cubic Rb2FeCoF6 [Fm-3m, No. 225] by PBE+U → lattice constant a 8.429 Å
NiAs-type SnCu, at 3 GPa by DFT (PBEsol) → lattice constant a 4.077 Å, lattice constant c 4.937 Å, density 8.518 g/cm³, mean distance to the nearest neighbour 2.563 Å, shortest distance from Sn to its first shell of neighbours 2.658 Å, longest distance from Sn to its first shell of neighbours 2.658 Å [measured: SnCu (NiAs type, P63/mmc) at ambient pressure: a = 4.198, c = 5.096 Å (298 K)]
orthorhombic CdHg2Zn2S5 [Imm2, No. 44], +1.5% (010) biaxial strain by DFT (r2SCAN) → lattice constant a 4.062 Å, lattice constant b 20.09 Å, lattice constant c 5.759 Å, density 5.688 g/cm³, mean distance to the nearest neighbour 2.425 Å, shortest distance from Hg to its first shell of neighbours 2.564 Å
tetragonal VWN2Se2 [P4/mmm, No. 123], +3% (001) biaxial strain by PBE+D3(BJ) → lattice constant a 4.150 Å, lattice constant c 5.121 Å, density 7.921 g/cm³, mean distance to the nearest neighbour 2.237 Å, shortest distance from Se to its first shell of neighbours 2.560 Å, longest distance from Se to its first shell of neighbours 2.935 Å
orthorhombic Hf2ZrTaSi4 [Pmmm, No. 47], at 12 GPa by DFT (PBE) → lattice constant a 3.757 Å, lattice constant b 4.531 Å, lattice constant c 7.494 Å, density 9.652 g/cm³, mean distance to the nearest neighbour 2.647 Å, mean distance from the Zr site to its 12 nearest neighbours 2.838 Å
HgZnOSe [P3m1] by DFT (PBEsol) → lattice constant a 3.577 Å, lattice constant c 6.790 Å, density 7.966 g/cm³, mean distance to the nearest neighbour 2.234 Å
orthorhombic Cd3PSb [Pmm2, No. 25], -0.5% (001) biaxial strain by DFT (PBEsol) → lattice constant a 4.272 Å, lattice constant b 4.524 Å, lattice constant c 6.746 Å, density 6.240 g/cm³, mean distance to the nearest neighbour 2.705 Å, shortest distance from Cd to its first shell of neighbours 2.640 Å
Pt4GeSi3 [Pm], -1.2% biaxial strain in the (100) plane by DFT (r2SCAN) → lattice constant a 5.739 Å, lattice constant b 3.580 Å, lattice constant c 5.941 Å, density 12.75 g/cm³, mean distance to the nearest neighbour 2.428 Å, shortest distance from Pt to its first shell of neighbours 2.410 Å
trigonal TiMoN2 [P-3m1, No. 164], +0.5% (0001) biaxial strain by DFT (PBE) → lattice constant a 2.879 Å, lattice constant c 5.556 Å, density 7.157 g/cm³, mean distance to the nearest neighbour 2.151 Å, shortest distance from Ti to its first shell of neighbours 2.135 Å, longest distance from Ti to its first shell of neighbours 2.135 Å
monoclinic Ti2NbN3 [C2/m, No. 12] by DFT (LDA) → lattice constant a 15.57 Å, lattice constant b 2.996 Å, lattice constant c 5.192 Å, density 6.704 g/cm³, mean distance to the nearest neighbour 2.096 Å, β of the conventional cell 109.4 °
rhombohedral MgGeN2 [R-3m, No. 166], uniaxial strain ∥ [0001]: -0.8% by DFT (PBE) → lattice constant a 2.994 Å, lattice constant c 14.91 Å, density 5.376 g/cm³, mean distance to the nearest neighbour 2.095 Å, shortest distance from N to its first shell of neighbours 2.058 Å, longest distance from N to its first shell of neighbours 2.205 Å [measured: unstrained MgGeN2 (Pna21): density 4.41 g/cm³ (X-ray density, X-ray powder diffraction)]
Li2Sn2C3 [R3m], -0.8% biaxial strain in the (0001) plane by DFT (PBEsol) → lattice constant a 3.465 Å, lattice constant c 27.68 Å, density 4.975 g/cm³, mean distance to the nearest neighbour 2.157 Å, shortest distance from Li to its first shell of neighbours 2.155 Å, longest distance from Li to its first shell of neighbours 2.426 Å
tetragonal HfVSe4 [P4/mmm, No. 123] by DFT (PBE) → lattice constant a 4.539 Å, lattice constant c 6.392 Å, density 6.876 g/cm³, mean distance to the nearest neighbour 2.756 Å
monoclinic SnPbSSe [Pm, No. 6], uniaxial strain ∥ [010]: -1.5% by rev-vdW-DF2 → lattice constant a 4.412 Å, lattice constant b 4.136 Å, lattice constant c 11.73 Å, density 6.776 g/cm³, mean distance to the nearest neighbour 2.735 Å, shortest distance from Sn to its first shell of neighbours 2.592 Å
tetragonal CdSnO2 [P4/nmm, No. 129], at 1.5 GPa by DFT (r2SCAN) → lattice constant a 4.090 Å, lattice constant c 9.268 Å, density 5.638 g/cm³, mean distance to the nearest neighbour 2.231 Å, shortest distance from Sn to its first shell of neighbours 2.285 Å, longest distance from Sn to its first shell of neighbours 2.285 Å
Mo [Im-3m] by DFT (PBE) → lattice constant a 3.162 Å, density 10.07 g/cm³, mean distance to the nearest neighbour 2.739 Å [measured: a = 3.147 Å (powder, 298 K, X-ray diffraction), density 10.2 g/cm³ (cubic)]